Computed values

Compound	Symmetry	System	Theory	Remark	Result
Cd2 Pb1 Se2 Te1	P3m1	-	DFT (LDA)	-	mean density of states in a window of roughly ±0.2 eV centred on EF 0.100 states/eV per atom
Al1 La2 Li3 Pb4	P-4m2	-	WC	-	mean density of states in a window of roughly ±0.2 eV centred on EF 0.146 states/eV per atom
As2 Ni1 W1	P6_3/mmc	-	r2SCAN+rVV10	-	mean density of states in a window of roughly ±0.2 eV centred on EF 0.293 states/eV per atom
TaSe2	R-3m	-	r2SCAN+D3(BJ)	-	mean density of states in a window of roughly ±0.2 eV centred on EF 0.524 states/eV per atom; shear modulus (VRH average) 27.27 GPa; Young's modulus E in the Hill approximation 67.50 GPa; elastic stiffness c11 143.2 GPa; elastic stiffness c12 27.31 GPa; elastic stiffness c13 11.51 GPa
Al3 Ni1	Pmmm	under biaxial strain of +1.6% in the (001) plane	SCAN	-	mean density of states in a window of roughly ±0.2 eV centred on EF 0.371 states/eV per atom; average electron speed at the Fermi level 7.956 10⁵ m/s; mean biaxial stress (tension positive) 0.961 GPa
Mo1 S6 Sn1 Ti1	P3m1	-	hybrid DFT (HSE06)	-	mean density of states in a window of roughly ±0.2 eV centred on EF 0.107 states/eV per atom
Fe2Co5Ni	I4/mmm	-3% uniaxial strain along [001], other dimensions held	DFT-PBEsol	-	mean density of states in a window of roughly ±0.2 eV centred on EF 1.073 states/eV per atom; near-EF spin polarization -44.02 %; largest local spin magnetic moment μ_spin 2.456 μ_B; E_MAE (easy axis > 0) -0.015 meV atom⁻¹; Ku -0.236 MJ/m³; orbital magnetic moment of the most magnetic element 0.044 μ_B
Al1 Pb1 Ta4	I422	-	hybrid DFT (HSE06)	-	mean density of states in a window of roughly ±0.2 eV centred on EF 0.509 states/eV per atom
Pd5 Si1	P-62m	-	DFT (r2SCAN)	-	mean density of states in a window of roughly ±0.2 eV centred on EF 0.633 states/eV per atom
Ir3Si	I4/mcm	-	hybrid DFT (HSE06)	-	mean density of states in a window of roughly ±0.2 eV centred on EF 0.391 states/eV per atom
Pt5 Sn2	P4/mmm	uniaxial strain ∥ [110]: +2%, transverse dimensions constant	SG4	-	mean density of states in a window of roughly ±0.2 eV centred on EF 0.211 states/eV per atom; ΔE vs. the undeformed cell 6.480 meV atom⁻¹; uniaxial tensile stress (negative in compression) 5.772 GPa
As2 Fe1 Zr2	P6_3/mmc	-	revTPSS	-	mean density of states in a window of roughly ±0.2 eV centred on EF 0.511 states/eV per atom
Cu1 S2 Se1 Y4	P2/m	-	DFT-PBEsol	-	mean density of states in a window of roughly ±0.2 eV centred on EF 0.568 states/eV per atom
Ag5 Al4	Immm	under biaxial strain of +2.4% in the (010) plane	DFT (LDA)	-	mean density of states in a window of roughly ±0.2 eV centred on EF 0.350 states/eV per atom
rock-salt SnSb	Fm-3m	-	BEEF-vdW	-	mean density of states in a window of roughly ±0.2 eV centred on EF 0.499 states/eV per atom; average electron speed at the Fermi level 12.58 10⁵ m/s; shear modulus (VRH average) 23.77 GPa; Young's modulus E in the Hill approximation 60.61 GPa; Poisson's ratio from the Hill-averaged bulk and shear moduli 0.275; isotropic aggregate VP 3.421 km s⁻¹
Ca1 O6 P1 Pd1	P312	under biaxial strain of -3.6% in the (0001) plane	hybrid DFT (HSE06)	doubtful: the average over energy may be far from the value at the Fermi level itself, and can even change the other way	mean density of states in a window of roughly ±0.2 eV centred on EF 0.455 states/eV per atom